Calculated properties

r²SCAN gives CdZnTiO4 (space group Cmcm, no. 63) an average electron effective mass of 0.63 m_0.
r2SCAN+rVV10 predicts that C12H13CuNO3 (space group P-1, no. 2) has a mean Bader effective charge QB of N of -1.33 e, a mean Bader effective charge QB of H of 0.06 e, a mean Bader effective charge QB of Cu of 1.21 e, a mean Bader effective charge QB of C of 0.25 e and a mean Bader effective charge QB of O of -1.20 e.